compound	system	functional	remark	result
non-crystalline Ga₂O₃	reaction Ga-O + HBr → Ga-Br + H-O of one molecule with one Ga-O bond, one typical site with d(Ga–O) = 1.84 Å, CN(attacked Ga) = 4 O, CN(leaving O) = 3 Ga, ∠Ga–O–Ga = 114° and 114° to this bond, no molecule present yet	r²SCAN+rVV10	a learned potential made the glass	q_Bader(attacked Ga) 1.93 e; net atomic charge of the leaving O from Bader analysis -1.30 e
amorphous InGaZnO4	reaction Ga-O + NH3 → Ga-NH2 + H-O of one molecule with one Ga-O bond, at one 1.84 Å bond picked as typical, with the attacked Ga bonded to 4 O, and the leaving O to 2 Ga and 1 Zn at angles of 115° and 122° to the bond, in the product	r²SCAN+rVV10	a learned potential made the glass; other bonds change too; the attacked bond doesn't fully break	q_Bader(attacked Ga) 1.92 e; net atomic charge of the leaving O from Bader analysis -1.32 e; Bader charge q of the N from the incoming molecule -1.40 e; Bader charge on the transferred H atom 0.64 e